Computed values

Compound & Symmetry & measured & Functional & Remark & Magnetic moment [μ_B/atom] \\
\hline
orthorhombic Nb$_{3}$Rh$_{2}$As$_{2}$ & Pmc2$_{1}$ & - & r2SCAN+rVV10 & - & 0.00 \\
monoclinic Ca$_{4}$MgFe$_{8}$O$_{17}$ & C2 & - & r2SCAN+U & the magnetic order is undecided & 0.33 \\
(ClO2F)2·HF & P1 & - & r2SCAN+rVV10 & - & 0.00 \\
triclinic Bi$_{2}$IrVTe$_{6}$ & P$\bar{1}$ & - & r2SCAN+rVV10 & - & 0.00 \\
monoclinic FeAlO$_{3}$ & C2/m & FeAlO3 (orthorhombic, Pna21): saturation moment per atom 0.08 μB (powder, approximate, spontaneous magnetization per Fe) & r2SCAN+U & - & 0.00 \\
orthorhombic Tl$_{4}$SnS$_{3}$ & Pna2$_{1}$ & - & r2SCAN+rVV10 & - & 0.00 \\
BaTi2Se5 & R3m & - & r²SCAN & - & 0.00 \\
monoclinic RbLuZnWO$_{6}$ & P2$_{1}$ & - & r2SCANh & - & 0.00 \\
hexagonal Fe$_{3}$Ge$_{2}$ & P$\bar{6}$m2 & Fe1.5Ge (alloy, Ni2In type, P63/mmc): saturation moment per atom 0.84 μB & r²SCAN & - & 1.40 \\
cubic CuV$_{2}$S$_{4}$ & Fd$\bar{3}$m & - & r2SCAN+rVV10 & - & 0.43 \\
tetragonal CrV$_{2}$O$_{7}$ & I$\bar{4}$m2 & - & r²SCAN & the magnetic order is undecided & 0.20 \\
SrMn3O4 & P3121 & - & r2SCAN+U & the magnetic order is undecided & 0.00 \\
Cu3Al20Sb21 & P3 & - & r²SCAN & - & 0.00 \\
LiInSi2N4 & Pc & - & HSE06 & - & 0.00 \\
trigonal Sr$_{2}$Mg$_{3}$S$_{5}$ & P3 & - & r²SCAN & - & 0.00 \\
tetragonal SrMnGa$_{2}$O$_{6}$ & P4$_{2}$/mmc & - & r2SCAN+U & - & 0.00 \\
triclinic Sc$_{2}$Ta$_{2}$N & P$\bar{1}$ & - & r²SCAN & the magnetic order is undecided & 0.02 \\
triclinic Mg$_{6}$ZnFe$_{17}$O$_{31}$N & P1 & - & r²SCAN & - & 0.09 \\
monoclinic PtGeO$_{3}$ & C2/c & - & r²SCAN & - & 0.00 \\
CaFeAs2 & P21/m & - & r²SCAN & - & 0.00 \\
hexagonal ThC & P$\bar{6}$2m & - & r²SCAN & - & 0.00 \\
MnC6O2N10H8 & Aea2 & - & r2SCAN+rVV10 & - & 0.00 \\
hexagonal Ba$_{2}$NiThO$_{6}$ & P6$_{3}$/mmc & - & r²SCAN & - & 0.00 \\
Cs2TlMnBr3Cl3 & I4/mmm & - & HSE06 & - & 0.00 \\
triclinic LaNbF$_{7}$ & P1 & - & r2SCAN+rVV10 & - & 0.00 \\
tetragonal Sn$_{2}$VO$_{4}$ & P4$_{2}$/mbc & - & r²SCAN & - & 0.00 \\
Zr2Ta6O19 & P63/mcm & - & r2SCAN+rVV10 & - & 0.00 \\
rhombohedral Ni$_{6}$MnFe$_{2}$Si$_{3}$O$_{16}$ & R3m & - & r²SCAN & the magnetic order is undecided & 0.61 \\
ZrMnSi & Pnma & - & PBEsol & - & 0.00 \\
Mn4IrPd3 & I4mm & - & r²SCAN & - & 0.00 \\
orthorhombic Y$_{4}$CoSi$_{2}$ & Pnma & - & r²SCAN & - & 0.00 \\
trigonal CoFeIn$_{2}$O$_{6}$ & P3m1 & - & r2SCAN+U & the magnetic order is undecided & 0.00 \\